DFT results

H interstitial near the o-Hf<sub>0.5</sub>Zr<sub>0.5</sub>O<sub>2</sub>(100)/a-Al<sub>2</sub>O<sub>3</sub> interface, amorphous Al<sub>2</sub>O<sub>3</sub> layer, 0.1 Å away from interface 1, bonded to 1 oxygen when the charge is +1 and to 2 aluminum when it is -1 by HSE06 (remark: one site in one model; a metastable level; the H stays a proton, with its electrons on the stack's own atoms; this method missed its lab check; includes rebonding) → vertical 0 → +1 transition level above the valence band maximum of orthorhombic Hf<sub>0.5</sub>Zr<sub>0.5</sub>O<sub>2</sub> 3.83 eV, E(q = +1, geometry of q = 0) − E(q = +1, relaxed geometry) 1.30 eV, total mass-weighted displacement, +1/0 4.0 amu^½ Å
O interstitial near the o-Hf<sub>0.5</sub>Zr<sub>0.5</sub>O<sub>2</sub>(100)/a-SiO<sub>2</sub> interface, 5.6 Å into the orthorhombic Hf0.5Zr0.5O2 from interface 2, bonded to 2 Hf + 1 O at charge 0, bonded to 2 Hf + 1 Zr at charge -2 by HSE06 (remark: one site in one model; a metastable level; this method missed its lab check) → vertical -1 → -2 transition level above the valence band maximum of orthorhombic Hf<sub>0.5</sub>Zr<sub>0.5</sub>O<sub>2</sub> 3.62 eV, E(q = -2, geometry of q = -1) − E(q = -2, relaxed geometry) 1.86 eV, vertical -2 → -1 transition level above the valence band maximum of orthorhombic Hf<sub>0.5</sub>Zr<sub>0.5</sub>O<sub>2</sub> 0.38 eV, E(q = -1, geometry of q = -2) − E(q = -1, relaxed geometry) 1.38 eV, total mass-weighted displacement, -1/-2 3.2 amu^½ Å